DFT results

Calculations on lithium iodide (space group P6_3/mmc) with WC (remark: doubtful) yield a reciprocal of the direction-averaged inverse hole effective mass of 0.839 mₑ.

Calculations on AlB3As4 (space group Imm2) with PBE+D3(BJ) yield a computed band gap Eg of 0.00 eV.

Calculations on TaLu2PO8 (space group Cm) with GGA-PBE (remark: doubtful) yield an E_form of -2.78 eV/atom.

Calculations on Lu3InN4 (lutetium indium nitride) (space group C2/c) with r2SCAN+rVV10 yield a reciprocal of the direction-averaged inverse hole effective mass of 0.488 mₑ.